Calculated properties

- Ta (tantalum metal) (space group Im-3m), randomly distributed Zn_Ta substitutional defects, N_defects/N_sites = 12.0/100: PBEsol RMS atomic displacement from lattice sites 0.07 Å, maximum principal strain relative to the perfect crystal at equal volume, in any cell, ±2 percentage points 0.8 %
- Al(CH3)2Cl adsorbed on the Al-terminated (110) face of Al3Ti after preadsorption of 3.6 N(CH3)2 species per nm², surface cell area 1.4 nm²: rev-vdW-DF2 (remark: this method missed its lab check on clean surfaces; an adsorbed state may be short-lived) adsorption energy (negative values indicate binding) -0.54 eV
- rock-salt (B1) MgO in which 4 Mg are replaced by B and 2 Mg are removed, per 16 formula units, most stable configuration found, fully relaxed, monoclinic Cm, pseudocubic a ≤ b ≤ c: PBEsol (remark: the same calculation in PBEsol on the r2SCAN+rVV10 structure missed its lab check; the rock-salt cell is partly reconstructed) aa component of the electronic dielectric tensor 2.84, bb component of the electronic dielectric tensor 2.84, optical permittivity ε∞ along c 2.87
- gaseous Ga(tBu), name: (tert-butyl)gallium: G0W0@ωB97X-D3(BJ)//ωB97X-D3(BJ) (remark: not checked against measurements) electron binding energy of occupied level 2, numbered downward from the highest with degenerate levels taken together 11.6 eV, electron binding energy of occupied level 3, numbered downward from the highest with degenerate levels taken together 11.7 eV, electron binding energy of occupied level 4, numbered downward from the highest with degenerate levels taken together 13.1 eV, electron binding energy of occupied level 5, numbered downward from the highest with degenerate levels taken together 13.6 eV, electron binding energy of occupied level 6, numbered downward from the highest with degenerate levels taken together 14.9 eV, electron binding energy of occupied level 7, numbered downward from the highest with degenerate levels taken together 15.6 eV
- cyclo[CH2CHCHCHCHCH] adsorbed on Ru/Si-terminated CsCl-type RuSi(110) precovered with 14.4 Si per nm², surface cell area 0.97 nm²: RPBE//rev-vdW-DF2 (remark: the same calculation in rev-vdW-DF2 missed its lab check on clean surfaces) formation energy relative to CH4(g) and H2(g) 7.52 eV, ΔE_ads relative to the clean surface (positive = weaker adsorption) -0.11 eV
- C migration along the Σ5 (210)[001] symmetric tilt grain boundary in fcc Ag: r2SCAN (remark: this method missed its lab check) carbon interstitial migration energy in the [001] direction 0.31 eV, carbon interstitial migration energy in the [1-20] direction 0.41 eV
- wurtzite AlN with B on 16.7% of the cation sites and Lu on 16.7% of the cation sites, stress-free, one quasi-random Al32B8Lu8N48 cell, uniform polarization reversal through the layered hexagonal structure: HSE06 on r2SCAN+rVV10 geometries (remark: not checked against measurements) energy barrier for polarization reversal 256.0 meV per formula unit
- fluorinated (101) surface of anatase TiO2 carrying 5.2 terminal (singly bonded) and 5.2 bridging F per nm², surface Ti atom (bonded to F and 4 O, and to O of the adsorbate; 1.8 Å below the adsorbate-free surface's top heavy atom) beside reacted MoO2Cl2 (turned into Cl2FMoO2 (with F from the slab, on F and Ti)), adsorbate coverage of 0.86 per nm²: r2SCAN on r2SCAN+rVV10 geometries (remark: other products may be lower; less sure, as electrons probably drifted into a level that the hole pulls down) final-state partial charge on Ti from Bader analysis, including the charge of the core hole 2.15 e
- amorphous In-Ga-O with In:Ga = 1:5, O atom (bonded to 1 In and 2 Ga; 2.74 Å from the defect) at interstitial H (charge +1; as a hydroxyl; nearest metals Ga at 2.4 Å, In at 2.6 Å, Ga at 2.7 Å, Ga at 2.9 Å and Ga at 3.0 Å): r2SCAN (remark: not checked against measurements; a learned potential made the glass; without the cell's charged background, about 0.2 eV higher per unit of positive charge; with the core hole its sign may differ) initial-state O 1s core-level shift (CLS) from the mean O binding energy in the defect-free film 0.63 eV, initial-state O 1s core-level binding energy shift relative to the same atom in the defect-free structure -0.02 eV
- cubic yttrium(III) oxide, complex of a hydrogen interstitial and a hydrogen interstitial, charge -1, spin 1/2, about C3 symmetry, nucleus: Y with 6 O at 2.27 to 2.31 Å, 4.36 Å from the atom with the most spin, mean of 3 alike: r2SCAN on HSE06 geometries (remark: this charge is never the stable one) Voronoi atomic spin population ρ 0.002 electrons
- gas-phase ion-pair formation e⁻ + SnMe2(NMe2) → SnMe2⁻ + NMe2⁺ (rearranged) + e⁻: B2GP-PLYP-D3(BJ)//ωB97X-D3(BJ) (remark: not checked against measurements) thermodynamic threshold (T = 0 K) 6.61 eV
- amorphous Ga-Zn oxide (Ga:Zn = 2:1), O atom (neighbours Ga at 1.80 Å (which has 4 O), Ga at 1.85 Å (3 O), Zn at 1.91 Å (4 O); 2.83 Å from the defect) at an O vacancy holding two H (charge 0; as two H on metals; the missing O was bonded to 3 Ga; nearest metals Ga at 1.8 Å, Ga at 2.1 Å, Ga at 2.2 Å, Zn at 3.4 Å and Ga at 3.5 Å): LAK on r2SCAN geometries (remark: such values missed their lab check; a learned potential made the glass) oxygen-17 quadrupolar coupling C_Q 4.13 MHz, asymmetry parameter η of the electric field gradient tensor 0.39